r2SCAN meta-GGA predicts that Sc₃YCNS₂ (space group No. 12) has a volume of 15.7 Å³ per atom.
HSE06 hybrid DFT gives Rb substituting for Cs (next to 1 Cl and 5 I) in Cs4ClI3 (space group Cmmm) (1 in 16) a theoretical widest gap near the Fermi level of 4.798 eV and a theoretical gap between filled and empty levels of 4.798 eV.
r2SCAN meta-GGA gives neutral V_Ta (next to 14 Ta) in a sheet of Ta₅Se₂ (28 atoms per supercell) a work function of 3.88 eV.
optB86b-vdW predicts that neutral V_Pb in antiperovskite PbLa₃C (40 atoms per supercell) has a density of states within about 0.4 eV of the Fermi level of 0.710 states/eV per atom.
r2SCAN+SOC gives the (11-20) surface of MgIr2Zn6 (space group R-3m) (14.6 Å film) a work function of 4.01 eV.
HSE06 hybrid DFT gives In₃Ir₂(0001) (space group No. 164) (film 16.5 angstroms in thickness) a density of states within about 0.2 eV of the Fermi level of 0.422 states/eV per atom.
r2SCAN meta-GGA predicts that Ga₃Al₃AgSr (space group No. 99) has a density of states within about 0.4 eV of the Fermi level of 0.250 states/eV per atom and an energy of mixing from SrAgAl6 and SrAgGa6 in the P4/mmm structure of -26.90 meV/atom.
r2SCAN+SOC predicts that a neutral La vacancy in La3ScO (space group Pm-3m) (35-atom cell, from the pure elements) (remark: doubtful: it includes the strain energy of another functional's geometry) has a defect formation energy of 2.28 eV.
r2SCAN meta-GGA predicts that neutral V_P in Ga₂NP (space group No. 115) (32 atoms per supercell) has a mean outward shift of the defect site's first shell of neighbours of -0.175 Å and a largest shift of a host atom of 0.236 Å.
BEEF-vdW predicts that a neutral Ga vacancy (3-fold site) in Sr6Ga5N (space group R-3c) (24-atom cell, from the pure elements) (remark: doubtful: it includes the strain energy of another functional's geometry) has a defect formation energy of 1.40 eV.
MACE-MPA-0 (machine-learned potential) predicts that neutral Co_Hf in Co₅Hf (space group No. 216) (cobalt-rich, 24 atoms/cell) has a defect formation energy of 1.33 eV.
SCAN0 gives Sn₃S₄Se₂ (space group No. 156) a theoretical widest gap near the Fermi level of 2.681 eV and a theoretical gap between filled and empty levels of 2.681 eV.